Calculated properties

ordered Hf₀.₅Zr₀.₅O₂ [Pc, No. 7], scandium–carbon complex (Sc_Hf–C_O), polar orthorhombic phase, Hf and Zr in alternate (001) planes, charge 0, spin 1/2, on the O site with 2 Hf and 1 Zr at a mean 2.11 Å, about C1 symmetry, nucleus: O with 2 Zr at 2.12 to 2.25 Å, 1 Sc at 2.14 Å and 1 Hf at 2.21 Å, 2.75 Å from the atom with the most spin by HSE06 (remark: this charge is never the stable one) => p-projected spin magnetization within the atom's PAW sphere 0.022 electrons